Simulation summary

Within HSE06, substitutional La on the Zr site complexed with substitutional N on the O site (La_Zr–N_O) in ZrSiO4 in I41/amd, #141 (charge +1, spin 1/2, about C1 symmetry, nucleus: Zr with 7 O at 2.04 to 2.50 Å and 1 N at 2.26 Å, 2.26 Å from the atom with the most spin) (remark: a lower, rearranged state exists) is found to have a f-electron spin density integrated over the atomic PAW sphere of 0.001 electrons.
Within LDA, the P21/c monoclinic phase of HfO2 with Al dopants on 9.38% of cation sites and V co-dopants on 9.38% (fully relaxed Hf26Al3V3O64 supercell, one special quasi-random structure) is found to have an orientationally averaged static dielectric constant, clamped cell of 20.6, a smallest principal component of the clamped static dielectric tensor of 15.8, a second-largest principal static permittivity at constant strain of 21.9 and a maximum principal static dielectric constant, strain-clamped of 24.1.